Simulation summary

According to r²SCAN, the (10-10) surface of Hf3O in R-3c has a workfunction of 3.20 eV.

According to r²SCAN, Ca1 Cd1 Sr1 in #129 has a ρ(300 K) for 8 nm × 8 nm wire (r2SCAN, SOC-corrected where applicable) of 29.6 uOhm cm, a Drude relaxation time at 300 K (r2SCAN, with any spin-orbit correction) of 13.2 fs, a phonon contribution to the resistivity at 77 K from Ziman's formula with the r2SCAN functional and any spin-orbit coupling (SOC) correction of 4.63 uOhm cm, a r2SCAN plasma energy including any spin-orbit correction of 4.20 eV, a r2SCAN phonon-limited temperature coefficient of resistivity α at 300 K with any correction for spin-orbit coupling of 0.342 % per K and a resistivity anisotropy ρ_max/ρ_min (r2SCAN, with any spin-orbit correction) of 1.07.

According to r²SCAN, O3 Sr1 Zn2 in #36 has a r2SCAN full-QHA average linear CTE at 300 K of 5.2 10⁻⁶/K, a percentage of the positive CTE contribution offset by negative-Grüneisen modes at 300 K (r2SCAN) of 20 %, a r²SCAN coefficient of thermal expansion along the direction of lowest expansion at 300 K of -3.3 10⁻⁶/K, a largest principal thermal expansion coefficient at 300 K calculated with r2SCAN of 15.6 10⁻⁶/K and a minimum axial CTE at 300 K (r2SCAN) of -3.3 10⁻⁶/K.

According to r²SCAN, a (201) slab of Hf1 S4 Sc2 in #65 has an E_surf of 0.57 J m-2.